Simulation summary

According to GGA-PBEsol, a neutral cobalt-site vacancy in TiCoSn (#194) (36-atom cell) has a density of states within about 0.4 eV of the Fermi level of 0.885 states/eV per atom.
At the r²SCAN level, Bi substituting for Pb in PbTe3 (P4/nmm) (1 in 8) shows a lattice constant a of 4.464 Å, a lattice constant c of 13.61 Å, a mean distance from the doped site to its 6 nearest neighbours of 3.154 Å and a change in volume per atom of 0.549 %.
According to GGA-PBEsol, a (110)-oriented surface of V₃Ni₂ (#139) (5.3 Å film) has a surface energy of 3.0 J/m².
At the r²SCAN level, Hg₆TeSSe₄ (#8) shows a mean distance from S to its 4 nearest neighbours of 2.593 Å and a mean distance from Te to its 4 nearest neighbours of 2.816 Å.